amorphous SiO2 with 4.1 OH/nm², reaction [C2H3O2]* + Mo(cht)(CO)3 → [C2H3O2]Mo(cht)(CO)2* + CO (Mo(cht)(CO)3 = tricarbonyl(cycloheptatriene)molybdenum) at a full inhibitor layer of acetic acid (bound by AcOH + OH* → C2H3O2* + H2O; 3.4 per nm²), 1.45 nm² supercell, gas pressure 10 Pa
functional: transition-state theory on HSE06-D3(BJ)//r2SCAN+rVV10
remark: not checked against measurements; one patch of a glass that a learned potential made; the slab has a lower form; with estimated vibrations
Arrhenius activation energy of desorption of the gaseous product (250 °C): 0.20 eV
log10 of the rate constant of desorption of the gaseous product in s⁻¹ (250 °C): 11.6

β-phase Si3N4(0001) covered by 6.0 OH and 6.0 NH per nm², reaction OH* + EtOH → OEt* + H2O (EtOH = ethanol), 1.50 nm² supercell, gas pressure 10 Pa
functional: transition-state theory on optB88-vdW//r2SCAN+rVV10
remark: not checked against measurements; the slab has a lower form
Arrhenius activation energy of desorption of the gaseous product (250 °C): 0.40 eV
log10 of the rate constant of desorption of the gaseous product in s⁻¹ (250 °C): 12.7